crystal & symmetry & functional & remark & formation energy [eV per atom] & measured \\
\hline
Ag₃NiAl₄ & R3 & PET-OMat-S (machine-learned potential) & - & -0.15 & - \\
double perovskite Sr₂GaTaO₆ & Fm3̄m & PBE & - & -2.80 & - \\
YScInN₃ & P3m1 & PBE & - & -1.08 & - \\
Tl₂Pb₂CuO₆ & I4/mmm & vdW-DF-cx & doubtful: it includes the strain energy of another functional's geometry & -0.94 & - \\
GeO₂ & C222₁ & PBE & - & -1.59 & GeO2 (phase not stated): formation enthalpy = -580 kJ/mol (298 K) \\
ordered Cs₀.₅Rb₀.₅GaBr₀.₅Cl₂.₅ & Imm2 & LDA & - & -1.56 & - \\
MgSnN₂ & P3m1 & PET-OMat-S (machine-learned potential) & - & -0.30 & - \\
In₂Ga₂Sb₃F₃ & R3 & PBE & doubtful: it includes the strain energy of another functional's geometry & -0.91 & - \\
SrPbZr₂O₆ & Pmm2 & MACE-MPA-0 (machine-learned potential) & - & -2.98 & - \\
In2AlN2Sb & Imm2 & PBE+D3 & - & -0.04 & - \\
SbSe & P6₃/mmc & r2SCAN & doubtful: it includes the strain energy of another functional's geometry & 0.08 & - \\
ordered Ge₀.₂₅Si₀.₇₅O₂ & Immm & SevenNet-l3i5 (machine-learned potential) & - & -2.35 & - \\
HfZrC2O8 & I-4m2 & PBEsol & - & -2.39 & - \\
Al₂TaSbO₈ & P2 & PBEsol & - & -2.62 & - \\
Mg3PH3 & Pm-3m & LDA & - & -0.23 & - \\
WPt₂ & Immm & PBEsol & - & -0.38 & - \\